formula; system; method; remark; result
Al–N bond cleavage in AlCl2(H2O)-NH2 (a cluster model of AlN) by H3PO4 in aqueous solution; extra explicit waters: 3, etchant: 1 M, path: new group binds to the metal first; PBE0-D3(BJ)/SMD//B3LYP-D4; "this method missed its lab check; the metal has fewer neighbors than in many solids, so may react far more easily than its film; the metal may hold too few waters; ωB97M-V's barriers on metals are below measured ones"; "ΔG‡ at 25 °C (maximum rise in G from the reactants or any prior minimum) 63.0 kJ/mol; log10 of the Eyring rate constant per bond (s⁻¹) at 25 °C and 1 M etchant 1.7"
aqueous cleavage of the Hf-O bond of Hf(OH)3-OY(OH)2(H2O) (a cluster model of doped or mixed HfO2) by water; hydrolysis in pure water, 3 additional explicit water molecules; r2SCAN-D4/SMD//B3LYP-D4; "this method missed its lab check; the metal has fewer neighbors than in many solids, so may react far more easily than its film; the metal may hold too few waters; ωB97M-V's barriers on metals are below measured ones; forms with a further bridge, which can be much lower, were left out"; "ΔG‡ at 25 °C (maximum rise in G from the reactants or any prior minimum) 45.6 kJ/mol; log10(k_Eyring/s⁻¹) per bond at 25 °C in pure water 4.8"
Si-O bond cleavage in Si(OH)3-OH by HF in aqueous solution; 4 extra explicit H2O, [etchant] = 1 M, associative pathway; r2SCAN-D4/SMD//B3LYP-D4; this method missed its lab check; "ΔG‡ at 25 °C (maximum rise in G from the reactants or any prior minimum) 51.2 kJ/mol; log10 of the Eyring rate constant per bond (s⁻¹) at 25 °C and 1 M etchant 3.8"
Si–O bond cleavage in SiF3-OSiH3 (a cluster model of SiO2) by HF2⁻ in aqueous solution; 3 additional explicit water molecules, 1 M etchant, associative mechanism, second alternative to the lowest pathway found; PBE0-D3(BJ)/SMD//B3LYP-D4; "this method missed its lab check; rough, as a constrained structure stands in for a saddle"; ΔG‡ at 25 °C (maximum rise in G from the reactants or any prior minimum) 33.3 kJ/mol
aqueous cleavage of the Si-O bond of Si(OH)-O at a corner of the cube Si8O12, whose other corners bear H (a cluster model of SiO2) by HF; 3 extra explicit H2O, [etchant] = 1 M, associative pathway; ωB97M-V/C-PCM//B3LYP-D4; this method missed its lab check; "ΔG‡ at 25 °C (maximum rise in G from the reactants or any prior minimum) 76.7 kJ/mol; log10 of the Eyring rate constant per bond (s⁻¹) at 25 °C and 1 M etchant -0.6"
aqueous oxidation of the Si-Sb bond of SiH2(OH)-SbH2 (a cluster model of antimony-doped silicon) by H2O2 with HCl; stepwise oxidation by 1 molar preassociated etchant with 3 added explicit waters; r2SCAN-D4/SMD//B3LYP-D4; this method missed its lab check; "ΔG‡ at 25 °C (maximum rise in G from the reactants or any prior minimum) 55.6 kJ/mol; log10(k_Eyring/s⁻¹) per bond at 25 °C with 1 mol/L pre-associated etchant 3.1"
cleavage of the Si–H bond in the silicon cluster model SiH(SiH3)F–H by HF in aqueous solution; 3 extra explicit H2O, [etchant] = 1 M, associative pathway; r2SCAN-D4/SMD//B3LYP-D4; this method missed its lab check; "ΔG‡ at 25 °C (maximum rise in G from the reactants or any prior minimum) 39.8 kJ/mol; log10 of the Eyring rate constant per bond (s⁻¹) at 25 °C and 1 M etchant 5.8"
neutral Hf–O bond hydrolysis in Hf(OH)3–OHf(OH)3 (HfO2 cluster model) in water; no added explicit water, 1 mol L⁻¹ etchant, hydrolytic cleavage path; LC-ωPBE-D3(BJ)/SMD//B3LYP-D4; "this method missed its lab check; the metal has fewer neighbors than in many solids, so may react far more easily than its film; the metal may hold too few waters; ωB97M-V's barriers on metals are below measured ones; forms with a further bridge, which can be much lower, were left out"; "ΔG‡ at 25 °C (maximum rise in G from the reactants or any prior minimum) 50.8 kJ/mol; log10(k_Eyring/s⁻¹) per bond at 25 °C in pure water 3.9"
the aqueous cleavage of the Ge-O bond of GeH(SiH3)2-OH (a cluster model of SiGe) by HF with H3O⁺; 3 further explicit waters, etchant at 1 mol/L, its parts already together, associative path; PBE0-D3(BJ)/SMD//B3LYP-D4; "this method missed its lab check; rough, as its top isn't a saddle"; "ΔG‡ at 25 °C (maximum rise in G from the reactants or any prior minimum) 17.3 kJ/mol; log10(k_Eyring/s⁻¹) per bond at 25 °C with 1 mol/L pre-associated etchant 9.8"
the aqueous cleavage of the Si-Si bond of SiH2(OH)-SiH3 (a cluster model of silicon) by HF with H3O⁺; 3 further explicit waters, etchant at 1 mol/L, its parts already together, associative path; ωB97M-V/C-PCM//B3LYP-D4; this method missed its lab check; "ΔG‡ at 25 °C (maximum rise in G from the reactants or any prior minimum) 121.3 kJ/mol; log10(k_Eyring/s⁻¹) per bond at 25 °C with 1 mol/L pre-associated etchant -8.5"
Si–O bond scission in SiF3-OSiH3, a molecular model of SiO2, via acidic hydrolysis with H3O⁺ in water; 2 extra explicit H2O, [etchant] = 1 M, associative pathway; r2SCAN-D4/SMD//B3LYP-D4; "this method missed its lab check; probably too high, as the hydronium must stay beside the bond"; "ΔG‡ at 25 °C (maximum rise in G from the reactants or any prior minimum) 62.4 kJ/mol; log10 of the Eyring rate constant per bond (s⁻¹) at 25 °C and 1 M etchant 1.9"
aqueous oxidation of the Si-H bond of Si(OSiH3)(SiH3)2-H (a cluster model of silicon's native oxide) by H2O2 with HCl; 3 additional explicit waters, 1 M preassociated etchant, alternative (not the lowest) path, one-step oxidation; r2SCAN-D4/SMD//B3LYP-D4; this method missed its lab check; ΔG‡ at 25 °C (maximum rise in G from the reactants or any prior minimum) 75.9 kJ/mol
nucleophilic cleavage by F⁻ of the Si–N bond in the Si(NHSiH3)F2-NHSiH3 cluster model of Si3N4 in aqueous media; associative alternative to the lowest reaction path identified, at 1 M etchant with 3 more explicit waters; r2SCAN-D4/SMD//B3LYP-D4; "this method missed its lab check; ωB97M-V's Si-N barriers are far below those from measured etch rates"; ΔG‡ at 25 °C (maximum rise in G from the reactants or any prior minimum) 60.4 kJ/mol
the aqueous cleavage of the Si-O bond of Si(OH)2-O in the ring Si(OH)2O(SiH2O)2 (a cluster model of strained SiO2) by HO2⁻ (keeping its O-O bond); 3 further explicit waters, etchant at 1 mol/L, associative path; LC-ωPBE-D3(BJ)/SMD//B3LYP-D4; this method missed its lab check; "ΔG‡ at 25 °C (maximum rise in G from the reactants or any prior minimum) 57.9 kJ/mol; log10 of the Eyring rate constant per bond (s⁻¹) at 25 °C and 1 M etchant 2.7"
breaking of the Sc-O bond in a cluster model of Sc2O3, ScCl2(H2O)-OSc(OH)2(H2O), by HF with H3O⁺ participation in the aqueous phase; 3 additional explicit water molecules, 1 M preassociated etchant, incoming ligand binds to the metal first; ωB97M-V/SMD//B3LYP-D4; "this method missed its lab check; the metal has fewer neighbors than in many solids, so may react far more easily than its film; the metal may hold too few waters; ωB97M-V's barriers on metals are below measured ones; forms with a further bridge, which can be much lower, were left out"; "ΔG‡ at 25 °C (maximum rise in G from the reactants or any prior minimum) 44.4 kJ/mol; log10(k_Eyring/s⁻¹) per bond at 25 °C with 1 mol/L pre-associated etchant 5.0"
the aqueous cleavage of the W-N bond of WO2(OH)-NHWO2OH (a cluster model of the oxidised surface of a nitride of W) by OH⁻; 3 further explicit waters, etchant at 1 mol/L, hydrolysis; LC-ωPBE-D3(BJ)/SMD//B3LYP-D4; "this method missed its lab check; the metal has fewer neighbors than in many solids, so may react far more easily than its film; the metal may hold too few waters; ωB97M-V's barriers on metals are below measured ones; forms with a further bridge, which can be much lower, were left out"; "ΔG‡ at 25 °C (maximum rise in G from the reactants or any prior minimum) 14.2 kJ/mol; log10 of the Eyring rate constant per bond (s⁻¹) at 25 °C and 1 M etchant 10.3"
the aqueous cleavage of the Sc-N bond of Sc(OH)F(H2O)-NHSc(OH)2(H2O) (a cluster model of ScN) by acid hydrolysis with H3O⁺; 3 further explicit waters, etchant at 1 mol/L, hydrolysis; PBE0-D3(BJ)/SMD//B3LYP-D4; "this method missed its lab check; the metal has fewer neighbors than in many solids, so may react far more easily than its film; the metal may hold too few waters; ωB97M-V's barriers on metals are below measured ones; forms with a further bridge, which can be much lower, were left out"; "ΔG‡ at 25 °C (maximum rise in G from the reactants or any prior minimum) 50.2 kJ/mol; log10 of the Eyring rate constant per bond (s⁻¹) at 25 °C and 1 M etchant 4.0"
the aqueous cleavage of the Si-H bond of Si(SiH3)3-H (a cluster model of silicon) by OH⁻; no further explicit waters, etchant at 1 mol/L, associative path; ωB97M-V/C-PCM//B3LYP-D4; "this method missed its lab check; with so few waters the barrier may be far off"; "ΔG‡ at 25 °C (maximum rise in G from the reactants or any prior minimum) 44.4 kJ/mol; log10 of the Eyring rate constant per bond (s⁻¹) at 25 °C and 1 M etchant 5.0"
neutral Si–Ge bond hydrolysis in SiH2(GeH3)–GeH3 (SiGe cluster model) in water; associative mechanism, in pure water, 6 extra water molecules treated explicitly; ωB97M-V/SMD//B3LYP-D4; "this method missed its lab check; ωB97M-V's barriers for Ge and SiGe are far above those from measured etch rates"; "ΔG‡ at 25 °C (maximum rise in G from the reactants or any prior minimum) 102.1 kJ/mol; log10(k_Eyring/s⁻¹) per bond at 25 °C in pure water -5.1"
the aqueous cleavage of the Ta-O bond of TaO(OH)2-OTaO(OH)2 (a cluster model of Ta2O5) by water; no further explicit waters, etchant at 1 mol/L, hydrolysis; ωB97M-V/SMD//B3LYP-D4; "this method missed its lab check; the metal has fewer neighbors than in many solids, so may react far more easily than its film; the metal may hold too few waters; ωB97M-V's barriers on metals are below measured ones; forms with a further bridge, which can be much lower, were left out"; "ΔG‡ at 25 °C (maximum rise in G from the reactants or any prior minimum) 47.3 kJ/mol; log10(k_Eyring/s⁻¹) per bond at 25 °C in pure water 4.5"
aqueous cleavage of the Si-Sb bond of SiH2(OH)-SbH2 (a cluster model of antimony-doped silicon) by HF with H3O⁺; associative mechanism, 3 additional explicit waters, preformed etchant complex at 1 mol/L; r2SCAN-D4/SMD//B3LYP-D4; this method missed its lab check; "ΔG‡ at 25 °C (maximum rise in G from the reactants or any prior minimum) 78.3 kJ/mol; log10(k_Eyring/s⁻¹) per bond at 25 °C with 1 mol/L pre-associated etchant -0.9"
W–O bond cleavage in WO2(OH)-OWO2OH (a cluster model of WO3) by H3PO4 in aqueous solution; no added explicit water, 1 mol L⁻¹ etchant, pathway initiated by coordination of the incoming group at the metal; PBE0-D3(BJ)/SMD//B3LYP-D4; "this method missed its lab check; rough, as its top isn't a saddle; the metal has fewer neighbors than in many solids, so may react far more easily than its film; the metal may hold too few waters; ωB97M-V's barriers on metals are below measured ones; forms with a further bridge, which can be much lower, were left out"; "ΔG‡ at 25 °C (maximum rise in G from the reactants or any prior minimum) 24.9 kJ/mol; log10 of the Eyring rate constant per bond (s⁻¹) at 25 °C and 1 M etchant 8.4"
reaction in which H2O2 in water oxidizes the germanium–silicon bond of the SiGe model cluster GeH2(SiH3)-SiH3; stepwise oxidative pathway, 1 M etchant, 2 added explicit waters; LC-ωPBE-D3(BJ)/SMD//B3LYP-D4; "this method missed its lab check; ωB97M-V's barriers for Ge and SiGe are far above those from measured etch rates"; "ΔG‡ at 25 °C (maximum rise in G from the reactants or any prior minimum) 158.7 kJ/mol; log10 of the Eyring rate constant per bond (s⁻¹) at 25 °C and 1 M etchant -15.0"
aqueous germanium–hydrogen bond oxidation in the Ge(GeH3)(SiH3)2–H cluster model of SiGe with H2O2 as the oxidant; extra explicit H2O: 3, etchant: 1 mol/L, mechanism: one-step oxidation; ωB97M-V/SMD//B3LYP-D4; "this method missed its lab check; B3LYP-D4 and ωB97M-V disagree, so the saddle may be misplaced; probably too high, as this functional overestimates saddles with a long O-O bond; ωB97M-V's barriers for Ge and SiGe are far above those from measured etch rates"; "ΔG‡ at 25 °C (maximum rise in G from the reactants or any prior minimum) 159.6 kJ/mol; log10 of the Eyring rate constant per bond (s⁻¹) at 25 °C and 1 M etchant -15.2; base-10 logarithm of the second-order rate constant per bond in L/(mol·s) from the Eyring equation at 25 °C and infinite dilution -15.2"